Q: What does DFT (r2SCAN) give for magnesium metaphosphate in C2/c?
A: The centroid of the Mg-projected phonon DOS is 319 1/cm, the centroid of the P-projected phonon DOS is 648 1/cm and the centroid of the O-projected phonon DOS is 541 1/cm.

Q: What does r²SCAN+U give for CoWO3F2 in Cmcm?
A: The centroid of the Co-projected phonon DOS is 190 1/cm, the centroid of the W-projected phonon DOS is 210 1/cm, the centroid of the O-projected phonon DOS is 482 1/cm and the centroid of the F-projected phonon DOS is 287 1/cm.

Q: What does r²SCAN+U give for Ca2CoSbO6 in P2_1/c?
A: The centroid of the Ca-projected phonon DOS is 217 1/cm, the centroid of the Co-projected phonon DOS is 237 1/cm, the centroid of the Sb-projected phonon DOS is 241 1/cm and the centroid of the O-projected phonon DOS is 416 1/cm.

Q: What does DFT (r2SCAN) give for Mg2Sn3O8 in C2/m?
A: The centroid of the Mg-projected phonon DOS is 292 1/cm, the centroid of the Sn-projected phonon DOS is 213 1/cm and the centroid of the O-projected phonon DOS is 458 1/cm.

Q: What does DFT (r2SCAN) give for Tm2SiO5 in P21/c?
A: The centroid of the Tm-projected phonon DOS is 141 1/cm, the centroid of the Si-projected phonon DOS is 593 1/cm and the centroid of the O-projected phonon DOS is 479 1/cm.

Task: estimate the r²SCAN+U result for AgNiRuF6 in P-31c.
Answer: centroid of the Ag-projected phonon DOS 87 1/cm, centroid of the Ni-projected phonon DOS 222 1/cm, centroid of the Ru-projected phonon DOS 241 1/cm and centroid of the F-projected phonon DOS 296 1/cm

Q: What does r²SCAN+U give for AgNi2TeO6 in P1?
A: The centroid of the phonon DOS is 343 1/cm, the equivalent Debye temperature for the first phonon frequency moment is 659 K, the largest phonon DOS gap is 37 1/cm, the zero-point energy is 63.8 meV per atom and the cV(298 K) is 0.433 J/g·K.

Q: What does r²SCAN+rVV10 give for AlSiTe3 in P-31m?
A: The centroid of the Al-projected phonon DOS is 215 1/cm, the centroid of the Si-projected phonon DOS is 340 1/cm and the centroid of the Te-projected phonon DOS is 103 1/cm.

Q: What does DFT (r2SCAN) give for B2 MnNi in Pm-3m?
A: The centroid of the Mn-projected phonon DOS is 216 1/cm and the centroid of the Ni-projected phonon DOS is 198 1/cm.

Q: What does DFT (r2SCAN) give for Mg3MnS4 in P2/c?
A: The centroid of the Mg-projected phonon DOS is 222 1/cm, the centroid of the Mn-projected phonon DOS is 132 1/cm and the centroid of the S-projected phonon DOS is 228 1/cm.

Task: estimate the r²SCAN+rVV10 result for AgHg2InTe4 in I-42m.
Answer: centroid of the phonon DOS 93 1/cm, equivalent Debye temperature for the first phonon frequency moment 179 K, largest phonon DOS gap 19 1/cm, zero-point energy 17.3 meV per atom and cV(298 K) 0.172 J/g·K

Task: estimate the r²SCAN+U result for Ba2La2NiTe2O12 in R-3.
Answer: centroid of the Ba-projected phonon DOS 101 1/cm, centroid of the La-projected phonon DOS 132 1/cm, centroid of the Ni-projected phonon DOS 207 1/cm, centroid of the Te-projected phonon DOS 260 1/cm and centroid of the O-projected phonon DOS 414 1/cm

Task: estimate the DFT (r2SCAN) result for Sr2Bi2O5 in P21/m.
Answer: centroid of the Sr-projected phonon DOS 138 1/cm, centroid of the Bi-projected phonon DOS 114 1/cm and centroid of the O-projected phonon DOS 357 1/cm

Task: estimate the r²SCAN+U result for kagome-staircase nickel orthovanadate.
Answer: centroid of the Ni-projected phonon DOS 220 1/cm, centroid of the V-projected phonon DOS 411 1/cm and centroid of the O-projected phonon DOS 455 1/cm

Q: What does DFT (r2SCAN) give for TiV2Se4 in C2/m?
A: The centroid of the phonon DOS is 172 1/cm, the equivalent Debye temperature for the first phonon frequency moment is 329 K, the largest phonon DOS gap is 0 1/cm, the zero-point energy is 31.9 meV per atom and the cV(298 K) is 0.352 J/g·K.

Q: What does DFT (r2SCAN) give for Hg2P3Cl in C2/c?
A: The centroid of the Hg-projected phonon DOS is 68 1/cm, the centroid of the P-projected phonon DOS is 312 1/cm and the centroid of the Cl-projected phonon DOS is 115 1/cm.

Q: What does DFT (r2SCAN) give for Na2HgO2 in I4/mmm?
A: The centroid of the Na-projected phonon DOS is 200 1/cm, the centroid of the Hg-projected phonon DOS is 92 1/cm and the centroid of the O-projected phonon DOS is 366 1/cm.

Task: estimate the r²SCAN+rVV10 result for YPSe3S in P-1.
Answer: centroid of the Y-projected phonon DOS 136 1/cm, centroid of the P-projected phonon DOS 384 1/cm, centroid of the Se-projected phonon DOS 139 1/cm and centroid of the S-projected phonon DOS 253 1/cm

Q: What does r²SCAN+rVV10 give for Ag2MnGeTe4 in I-42m?
A: The centroid of the phonon DOS is 114 1/cm, the equivalent Debye temperature for the first phonon frequency moment is 218 K, the largest phonon DOS gap is 23 1/cm, the zero-point energy is 21.1 meV per atom and the cV(298 K) is 0.226 J/g·K.

Q: What does DFT (r2SCAN) give for AsPO5 in P212121?
A: The centroid of the As-projected phonon DOS is 321 1/cm, the centroid of the P-projected phonon DOS is 645 1/cm and the centroid of the O-projected phonon DOS is 547 1/cm.

Task: estimate the DFT (r2SCAN) result for Ca2BiSbO6 in R3.
Answer: centroid of the Ca-projected phonon DOS 223 1/cm, centroid of the Bi-projected phonon DOS 105 1/cm, centroid of the Sb-projected phonon DOS 230 1/cm and centroid of the O-projected phonon DOS 384 1/cm

Q: What does r²SCAN+U give for monoclinic Ba2CoSi2O7?
A: The centroid of the Ba-projected phonon DOS is 100 1/cm, the centroid of the Co-projected phonon DOS is 210 1/cm, the centroid of the Si-projected phonon DOS is 582 1/cm and the centroid of the O-projected phonon DOS is 464 1/cm.

Task: estimate the r²SCAN+U+rVV10 result for MnPdO4 in C2/m.
Answer: centroid of the Mn-projected phonon DOS 326 1/cm, centroid of the Pd-projected phonon DOS 268 1/cm and centroid of the O-projected phonon DOS 497 1/cm

Q: What does DFT (r2SCAN) give for ScAu3 in Pmmn?
A: The centroid of the Sc-projected phonon DOS is 193 1/cm and the centroid of the Au-projected phonon DOS is 84 1/cm.